Calculated properties

transition-state theory on optB88-vdW//r²SCAN+rVV10 gives the reaction [C6H12BO2]* + Hf(NMe2)4 → NMe2* + [C6H12BO2]Hf(NMe2)3* (Hf(NMe2)4 = tetrakis(dimethylamido)hafnium) at a full inhibitor layer of pinacolborane (bound by HBpin → BC6H12O2* + ½ H2; 2.7 per nm²) on clean (110) facet of W (1.48 nm² cell, gas at 10 Pa) (remark: not checked against measurements; from a constrained structure, not a true saddle; with estimated vibrations) a decadic logarithm of the rate coefficient in s⁻¹ for reaction out of the adsorbed state at 250 °C of -38.1. transition-state theory on rev-vdW-DF2//r²SCAN+rVV10 gives (cyclopentadienyl)tris(dimethylamido)zirconium adsorbed on clean TiN (100) facet (1.16 nm² cell, gas at 10 Pa) (remark: not checked against measurements; crowded by its periodic images) a log10(θ) at adsorption-desorption equilibrium for the intact molecule, 250 °C, reactions ignored of -1.7. r²SCAN+rVV10 predicts that the reaction MoCl5 → MoCl4* + Cl* at a full inhibitor layer of (dimethylamino)trimethylsilane (bound by SiMe3(NMe2) + F* → C2H6N* + SiC3H9F; 2.5 per nm²) on amorphous HfO2 with 6.7 F per nm² (1.19 nm² cell) (remark: one patch of a glass that a learned potential made; the slab has a lower form) has a partial charge of the reacting Hf atom at the transition state from Bader analysis of 2.72 e, a partial charge of the reacting O atom at the transition state from Bader analysis of -1.36 e, a partial charge of the reacting Mo atom at the transition state from Bader analysis of 2.05 e and a partial charge of the reacting Cl atom at the transition state from Bader analysis of -0.54 e. optB88-vdW//r²SCAN+rVV10 gives the reaction O-H* + HfCpCl3 → O-HfCl3* + CpH (HfCpCl3 = trichloro(cyclopentadienyl)hafnium) on disordered RuO2 layer on Ru(0001), with 3.8 OH per nm² (a model of ruthenium's native oxide) (1.57 nm² cell) (remark: not checked against measurements; its electronic state is in doubt; one patch of a glass that a learned potential made) a reaction energy with the products still adsorbed, referenced to the separated reactants of -1.41 eV, a reaction energy between isolated reactants and isolated products of -0.52 eV and a reaction energy for desorption of the gaseous product of 0.89 eV.